Q: What does DFT-r2SCAN give for Sr4ZnIn (space group P4/mmm)?
A: The length of lattice vector a is 4.011 Å, the c is 14.57 Å, the mass per unit volume is 3.761 g/cm^3 and the mean nearest-neighbour (NN) spacing is 3.433 Å.

Q: What does rVV10 give for HfZr3STe7 (space group P3m1) (remark: without LO-TO splitting)?
A: The maximum zone-center phonon frequency (no LO-TO splitting) is 258 cm-1.

Task: estimate the HSE12+SOC result for CsYHgF6 (space group P312) (+2% uniaxial strain along [0001]).
Answer: calculated electronic band gap 5.91 eV

Q: What does HSEsol give for TaPt2 (space group Immm) (at 3 GPa)?
A: The electronic density of states near the Fermi level (within about 0.2 eV) is 0.396 states/eV per atom and the mean magnitude of the group velocity on the Fermi surface is 7.828 10⁵ m/s.

Q: What does PET-OMat-S+D3(BJ) (machine-learned potential) give for CuAlSe2 (space group P42/m)?
A: The formation enthalpy is -0.44 eV/atom.

Task: estimate the rigid-ion Morse (force field) result for ilmenite-type ZnGeO3 (space group R-3) (-1.5% biaxial strain in the (11-20) plane).
Answer: V/N 9.5 Å^3/atom

Task: estimate the DFT-PBEsol result for MgZnO2 (space group C2/m) (at 5 GPa).
Answer: V/N 9.3 Å^3/atom

Task: estimate the B1WC result for Mg2PtO4 (space group Cmmm).
Answer: calculated minimum direct band gap 3.570 eV

Q: What does DFT-r2SCAN give for Zn2SnSe4 (space group I-4) (at 3 GPa)?
A: The V/N is 24.0 Å^3/atom.

Q: What does r2SCAN+D3(BJ)-ATM give for Ca3Ga2O6 (space group I4/mmm) (at 3 GPa)?
A: The calculated minimum direct band gap is 3.299 eV.

Task: estimate the DFT (LDA) result for ZnGaAlS2O2 (space group C2) (+2% biaxial strain in the (001) plane).
Answer: V/N 16.2 Å^3/atom

Q: What does WC give for NiAs-type BaO (+1.2% uniaxial strain along [1-100])?
A: The strain-induced change in total energy is 0.732 meV atom⁻¹ and the uniaxial normal stress (compression negative) is 0.960 GPa.

Q: What does DFT-PBEsol give for W3Rh (space group Pm-3m)?
A: The V/N is 15.2 Å^3/atom.

Q: What does DFT-PBEsol give for Sr2CaIn3Bi6 (space group C2/m)?
A: The electronic density of states near the Fermi level (within about 0.4 eV) is 0.452 states/eV per atom, the maximum phonon frequency at Γ (simulation cell) is 153.6 cm-1 and the formation energy referenced to the P4/mmm phases of SrInBi2 and CaInBi2 is 0.527 meV atom⁻¹.

Task: estimate the PET-OMAD-S (machine-learned potential) result for K2PbSSe (space group P21/m).
Answer: bulk modulus B_0 15 GPa

Task: estimate the evGW0@r2SCAN result for GaAl3P3Sb (space group Pmm2).
Answer: calculated electronic band gap 1.58 eV

Q: What does DFT-r2SCAN give for RbNbO3 (space group P4mm) (on the lattice of KNbO3)?
A: The mean nearest-neighbour (NN) spacing is 2.096 Å and the ⟨d⟩ from the Rb site to its 12 NNs is 2.844 Å.

Q: What does DFT (LDA) give for B2 IrAl (-2.25% uniaxial strain along [001])?
A: The lowest optical phonon frequency at Γ (imaginary shown as negative) is 298.3 cm-1.

Task: estimate the MACE-MPA-0 (machine-learned potential) result for VW2 (space group I4/mmm) (remark: without LO-TO splitting).
Answer: maximum zone-center phonon frequency (no LO-TO splitting) 282 cm-1

Task: estimate the DFT-PBEsol result for Ag2Rh5 (space group I4/mmm).
Answer: V/N 14.4 Å^3/atom

Task: estimate the r2SCAN+D3(BJ) result for HfVSnS6 (space group R3).
Answer: mass per unit volume 4.721 g/cm^3, mean nearest-neighbour (NN) spacing 2.409 Å, length of lattice vector a 6.188 Å, c 17.20 Å and ⟨d⟩ from the V site to its 6 NNs 2.391 Å

Q: What does r2SCAN+D3(BJ) give for Li2BiSbS4 (space group P2/m)?
A: The lowest optical phonon frequency at Γ (imaginary shown as negative) is -70.50 cm-1, the average ε_∞ is 9.480 and the long-wavelength index of refraction (isotropic average) is 3.079.

Task: estimate the PBEsol+DMFT result for WMoAl10 (space group P312).
Answer: maximum long-time d-shell magnetic moment in the paramagnetic phase 0.081 Bohr magnetons, highest instantaneous on-site magnetic moment of the d electrons 1.726 Bohr magnetons and quasi-particle mass in units of the bare band mass 1.032

Task: estimate the Stillinger-Weber (force field) result for Hg2Zn3S5 (space group R3m) (remark: without LO-TO splitting).
Answer: maximum zone-center phonon frequency (no LO-TO splitting) 454 cm-1